wurtzite Al0.67Sc0.33N with B on 8.33% of the cation sites, (0001) film at +2% biaxial strain, one quasi-random Al28Sc16B4N48 cell, single domain by r²SCAN (remark: the same calculation in r2SCAN+rVV10 missed its lab check) => piezoelectric charge constant d33,f of a clamped film, perpendicular to the film plane 17.00 pm/V
amorphous InGaZnO4, In atom (bonded to 5 O; 3.80 Å from the defect) at an O vacancy (charge +2; the missing O was bonded to 1 In, 1 Ga and 2 Zn; nearest metals Ga at 2.0 Å, Zn at 2.1 Å, Zn at 2.2 Å, In at 2.4 Å and Ga at 3.5 Å) by r²SCAN (remark: not checked against measurements; a learned potential made the glass; without the cell's charged background, about 0.2 eV higher per unit of positive charge; with the core hole its sign may differ) => initial-state ΔBE(In 1s) vs. the In mean in the defect-free film 0.40 eV, In 1s binding energy shift without final-state effects, relative to the same atom in the absence of the defect 0.53 eV
gaseous tetramethylsilane (SiMe4), Si atom (bonded to 4 C), isolated molecule by PBEsol ΔSCF on r2SCAN+rVV10 geometries => Si 2p3/2 CEBE (vs. vacuum, calibrated to one measured line) 105.74 eV, Si 2p3/2 binding energy shift relative to Si bonded to 4 H in gas-phase SiH4 -1.36 eV
In in place of one Si atom 4.4 Å below the Si-terminated C54-TiSi2(111) surface, axes a < b < c by r2SCAN+rVV10 on rescaled rev-vdW-DF2 geometries (remark: the same calculation in rev-vdW-DF2 missed its lab check on pure metals; the clean surface is partly reconstructed) => In-on-Si defect formation energy E_f (chemical potentials: gas-phase InH3 − 3/2 H2 for In, elemental solid for Si) -0.44 eV
Mo (Im-3m, #229), adsorbed atomic Cl on the (110) surface, unreconstructed, with the step along [1-11], on the vicinal (5 4 -1) surface with terraces 11.5 Å wide, one Cl per 8.1 Å of step, with Cl at the step, bonded to 2 Mo of the step's edge by RPBE on rescaled PBEsol geometries (remark: not checked against measurements) => relative energy ΔE with respect to the most favorable terrace site -0.46 eV
Ru(0001), with a quarter layer of O in hcp hollows (2×2), surface Ru atom (bonded to H, O and 9 Ru; 1.1 Å below the adsorbate-free surface's top heavy atom; one of 3 alike) beside reacted SiHMe3 (split into C3H9Si (on O) and H (on Ru)), coverage 0.99 per nm² by r2SCAN+rVV10 (remark: other products may be lower) => r(Ru-H) 1.89 Å, r(Ru-O) 2.00 Å, minimum Ru–Ru bond length 2.58 Å, longest Ru–Ru bond length 2.83 Å
amorphous InGaZnO_x (In/Ga/Zn molar ratio 2/1/3), O atom (bonded to 2 In and 1 Ga; 3.51 Å from the defect) at an O vacancy holding one H (charge -1; as H on metal; the missing O was bonded to 1 In, 2 Ga and 1 Zn; nearest metals Ga at 1.3 Å, In at 1.7 Å, Zn at 2.7 Å, Ga at 3.1 Å and Zn at 3.3 Å) by r²SCAN (remark: such values missed their lab check; a learned potential made the glass; metals trap two of the electrons, and in HSE06 such forms are almost never as stable as charge +1) => C_Q (e²qQ/h) of ¹⁷O 4.28 MHz, electric-field-gradient (EFG) asymmetry η 0.51
gas-phase dissociative electron attachment e⁻ + Li(Me-amd) → Li + Me-amd⁻, Me-amd: N,N'-dimethylacetamidinato by ωB97M-V//ωB97X-D3(BJ) (remark: not checked against measurements) => thermodynamic threshold (T = 0 K) 2.11 eV
H-covered Si(100)-(2×1) at 1 ML (one H per dimer atom), reaction Si-H* + AlMe2(OiPr) → Si-AlMe(OiPr)* + CH4 (ligand exchange on a hydrogen-ended surface), 1.18 nm² cell by ωB97M-V//r2SCAN+rVV10 with a CCSD(T) cluster correction (remark: not checked against measurements) => activation barrier from the adsorbed state 1.44 eV, saddle-point energy relative to the separated reactants 0.83 eV, reverse barrier from the adsorbed products 1.89 eV, max(Ej − Ei) over all states i and later states j of the reaction path, including the desorbed state 1.44 eV
OH-terminated amorphous Al2O3 (7.2 OH nm⁻²), reaction [C2F3O2]* + MoO2Cl2 → Cl* + [C2F3O2]MoO2Cl* at a full inhibitor layer of CF3COOH (bound by CF3COOH + OH* → C2O2F3* + H2O; 3.6 per nm²), 1.11 nm² cell, gas at 10 Pa by transition-state theory on HSE06-D3(BJ)//r2SCAN+rVV10 (remark: not checked against measurements; a chelated product may be lower; one patch of a glass that a learned potential made; other bonds change too; the product can fall back, so it assumes a further step that takes 1 s; the slab has a lower form; with estimated vibrations) => log10 of the net rate per site in s⁻¹ at 250 °C, ignoring competing reactions -16.8, log10 of the net rate per site in s⁻¹ at 400 °C, ignoring competing reactions -16.1, log10 of the net rate per site in s⁻¹ at 550 °C, ignoring competing reactions -15.7
rupture of the silicon–oxygen bond of the low-k organosilicate model compound Si(CH3)2(OH)-OSiH3 by HF in an aqueous medium, 3 further explicit waters, etchant at 1 mol/L, associative path by PBE0-D3(BJ)/SMD//B3LYP-D4 (remark: this method missed its lab check; in ωB97M-V/SMD it lies below a neighboring minimum, so is no barrier from that side) => Gibbs free energy of the second transition state (H transfer) relative to the separated reactants at 25 °C 73.4 kJ mol⁻¹, G(TS3, Si-O breaking + H transfer) − G(separated reactants) at 25 °C 72.6 kJ mol⁻¹
hexagonal wurtzite AlN with a cation-site Si fraction of 2.08% and an anion-site C fraction of 2.08%, stress-free, one quasi-random Al47SiCN47 cell, single domain by r2SCAN+rVV10 => clamped-ion term e33^(0) -0.44 C/m2, ion-relaxation contribution to e33 1.94 C/m2, clamped-ion elastic stiffness constant c33 475 GPa
bare Si0.5Ge0.5(100), with buckled dimers (p(2×2)), surface Si atom (bonded to 3 Ge, and to O of the adsorbate; 0.5 Å below the adsorbate-free surface's top heavy atom) beside intact adsorbed hexafluoroacetylacetone (enol), coverage 0.82 per nm² by PBEsol ΔSCF on r2SCAN+rVV10 geometries (remark: its lab check passed, but had no case like this; one random arrangement of the alloy) => Si 2p3/2 core ionization energy (relative to the vacuum level of the surface with no adsorbate, calibrated using one experimental peak) 105.01 eV, Si 2p3/2 BE shift from the substrate signal 0.72 eV
amorphous In-Ga oxide (In:Ga = 3:1), In atom (bonded to 5 O; 3.95 Å from the defect) at an O vacancy (charge 0; the missing O was bonded to 3 In; nearest metals In at 1.7 Å, In at 2.0 Å, In at 2.1 Å, In at 3.7 Å and In at 3.7 Å) by LAK on r2SCAN geometries (remark: such values missed their lab check, which had only other elements; a learned potential made the glass; the structure isn't a minimum in HSE06; it may ionize in a larger cell) => quadrupole coupling constant C_Q of ¹¹⁵In 178 MHz
gaseous RhCl(CO), name: carbonylchlororhodium by ωB97M-V//ωB97X-D3(BJ) (remark: a ground state's spin is unsure) => spin degeneracy of the electronic ground state 3
Ni vacancy on Ni/Si-terminated fluorite NiSi2(110), ideal cut by PBEsol + transition-state theory with r2SCAN vibrations (remark: the same calculation in r2SCAN missed its lab check on pure metals' adatoms; its lowest form is Si vacancy plus Si on Ni's site; a lower path may exist; this ideal face wouldn't be stable in equilibrium) => log10 of the [-110]-direction defect diffusion coefficient in cm²/s at 300 °C -13.1